DFT results

## orthorhombic Zr₂TaNbGe₂ (space group Immm, #71), -2.4% biaxial strain in the (001) plane
DFT-r2SCAN results
strain energy per atom: 23.97 meV atom⁻¹
mean biaxial stress (tension positive): -8.903 GPa

## orthorhombic Ce₂RhCuGe₄ (space group Amm2, #38)
DFT-PBEsol results
V/N: 18.9 Å³/atom

## trigonal Ga₃AlTeSe₃ (space group P3m1, #156)
r²SCANh results
calculated VBM–CBM gap: 1.53 eV

## Sc2InGa2N5 (space group P-1), P-1 order with 44% unlike pairs
DFT-HSE06 results
remark: doubtful: it includes the strain energy of another functional's geometry
total energy with respect to the C2/m-ordered phase: -1.185 meV atom⁻¹

## tetragonal SrCrO₂ (space group P4/mmm, #123), +2% biaxial strain in the (100) plane
PBEsol+DMFT results
largest paramagnetic-state d-shell local moment at long times: 3.827 μB
largest instantaneous d-shell magnetic moment: 3.900 μB

## orthorhombic Cs₂AgCl (space group Cmcm, #63)
DFT-r2SCAN results
GH: 5.21 GPa
Hill-averaged Young's modulus: 13.43 GPa
ν_VRH: 0.289
longitudinal sound velocity vl (polycrystalline): 2.148 km s⁻¹
vt (polycrystal): 1.170 km s⁻¹
θD^el: 109.5 K

## D019 V3Sn (space group P63/mmc)
DFT-HSE06 results
density of states within about 0.2 eV of the Fermi energy: 0.740 states/eV per atom

## Sc4Fe (space group I4/m), -1.5% uniaxial strain along [001]
PET-OMat-S (machine-learned potential) results
strain energy per atom: 1.658 meV atom⁻¹
uniaxial tensile stress (negative in compression): -1.631 GPa

## orthorhombic CaTiO₃ (space group Amm2, #38)
MGGAC results
hole effective mass (harmonic mean over directions): 1.278 m0

## monoclinic CrMo₂Mn₆Si₃ (space group C2/m, #12)
rMS-RPBEl results
density of states within about 0.4 eV of the Fermi energy: 0.608 states/eV per atom

## Nb6FeBi2 (space group P-62m), -3% biaxial strain in the (11-20) plane
DFT-HSE06 results
calculated VBM–CBM gap: 0.00 eV

## hexagonal Zr₃PdNiCuAl₃ (space group P-6, #174), +1.5% biaxial strain in the (11-20) plane
DFT-PBEsol results
density of states within about 0.2 eV of the Fermi energy: 0.629 states/eV per atom
strain energy per atom: 4.984 meV atom⁻¹
mean biaxial stress (tension positive): 3.050 GPa